{"formula": "Li3MgBeAl7Sb4Te8", "sg": "P1", "xc": "derived from HSE06, and from the study of doping limits (r²SCAN+rVV10, against HSE06's band edges)", "span between the two doping limits [eV]": 0.32}
{"formula": "sodium cadmium indium iodide NaCdInI4", "sg": "Pnma, orthorhombic", "xc": "derived from HSE06, and from the study of doping limits (r²SCAN, against HSE06's band edges)", "span between the two doping limits [eV]": 0.54}
{"formula": "zinc palladium oxide Zn2PdO4", "sg": "P4122, tetragonal", "xc": "derived from HSE06, and from the study of doping limits (r²SCAN, against HSE06's band edges)", "span between the two doping limits [eV]": 1.24}
{"formula": "lithium mercury sulfide Li2HgS2", "sg": "C2/m, monoclinic", "xc": "derived from HSE06, and from the study of doping limits (r²SCAN+rVV10, against HSE06's band edges)", "span between the two doping limits [eV]": 1.38}
{"formula": "ZnIn10Al8SiP20", "sg": "P1, triclinic", "xc": "derived from HSE06, and from the study of doping limits (r²SCAN+rVV10, against HSE06's band edges)", "span between the two doping limits [eV]": 0.65}
{"formula": "magnesium palladium oxide Mg2PdO4", "sg": "P4122, tetragonal", "xc": "derived from HSE06, and from the study of doping limits (r²SCAN, against HSE06's band edges)", "span between the two doping limits [eV]": 1.70}
{"formula": "BeSnAsP", "sg": "Cc, monoclinic", "xc": "derived from HSE06, and from the study of doping limits (r²SCAN, against HSE06's band edges)", "span between the two doping limits [eV]": 1.49}
{"formula": "ordered Mg4.5Hg0.5Al2Se8", "sg": "C2, monoclinic", "xc": "derived from HSE06, and from the study of doping limits (r²SCAN, against HSE06's band edges)", "span between the two doping limits [eV]": 1.27}
{"formula": "LiMgAl2SbTe3", "sg": "Cm, monoclinic", "xc": "derived from HSE06, and from the study of doping limits (r²SCAN+rVV10, against HSE06's band edges)", "span between the two doping limits [eV]": 0.80}
{"formula": "CuAlSi2TeS5", "sg": "P2", "xc": "derived from HSE06, and from the study of doping limits (r²SCAN, against HSE06's band edges)", "span between the two doping limits [eV]": 0.67}
{"formula": "Na2GeSe3", "sg": "P21/c, monoclinic", "xc": "derived from HSE06, and from the study of doping limits (r²SCAN+rVV10, against HSE06's band edges)", "span between the two doping limits [eV]": 1.53}
{"formula": "potassium lanthanum silver telluride KLa2AgTe4", "sg": "P21/c, monoclinic", "xc": "derived from HSE06, and from the study of doping limits (r²SCAN+rVV10, against HSE06's band edges)", "span between the two doping limits [eV]": 0.53}
{"formula": "LuAgCu3In3Si4S16", "sg": "P-4", "xc": "derived from HSE06, and from the study of doping limits (r²SCAN, against HSE06's band edges)", "span between the two doping limits [eV]": 0.31}
{"formula": "Na3Y4AgSe6S2", "sg": "R-3m, rhombohedral", "xc": "derived from HSE06, and from the study of doping limits (r²SCAN, against HSE06's band edges)", "span between the two doping limits [eV]": 0.50}
{"formula": "lithium zinc tin sulfide Li2ZnSnS4", "sg": "Pc, monoclinic", "xc": "derived from HSE06, and from the study of doping limits (r²SCAN, against HSE06's band edges)", "span between the two doping limits [eV]": 1.51}
{"formula": "magnesium aluminum telluride MgAl2Te4", "sg": "Aem2, orthorhombic", "xc": "derived from HSE06, and from the study of doping limits (r²SCAN+rVV10, against HSE06's band edges)", "span between the two doping limits [eV]": 0.95}
{"formula": "calcium copper hydride Ca2CuH5", "sg": "Ama2, orthorhombic", "xc": "derived from HSE06, and from the study of doping limits (r²SCAN+rVV10, against HSE06's band edges)", "span between the two doping limits [eV]": 1.66}
{"formula": "Mg3MoN4", "sg": "Pmn21", "xc": "derived from HSE06, and from the study of doping limits (r²SCAN, against HSE06's band edges)", "span between the two doping limits [eV]": 3.09}
{"formula": "Li8Ge2TeSe7", "sg": "P21/m", "xc": "derived from HSE06, and from the study of doping limits (r²SCAN+rVV10, against HSE06's band edges)", "span between the two doping limits [eV]": 0.79}
{"formula": "silver gallium sulfide AgGa5S8", "sg": "P-4, tetragonal", "xc": "derived from HSE06, and from the study of doping limits (r²SCAN+rVV10, against HSE06's band edges)", "span between the two doping limits [eV]": 0.75}
{"formula": "KBa3MgTa3N8", "sg": "P21/c, monoclinic", "xc": "derived from HSE06, and from the study of doping limits (r²SCAN, against HSE06's band edges)", "span between the two doping limits [eV]": 0.66}
{"formula": "kesterite Ag2ZnSiS4", "xc": "derived from HSE06, and from the study of doping limits (r²SCAN, against HSE06's band edges)", "span between the two doping limits [eV]": 1.40}
{"formula": "thallium gallium titanium oxide TlGaTi4O10", "sg": "I4/m, tetragonal", "xc": "derived from HSE06, and from the study of doping limits (r²SCAN, against HSE06's band edges)", "span between the two doping limits [eV]": 0.87}
{"formula": "MgAl2GeP4", "sg": "Pmn21, orthorhombic", "xc": "derived from HSE06, and from the study of doping limits (r²SCAN, against HSE06's band edges)", "span between the two doping limits [eV]": 0.71}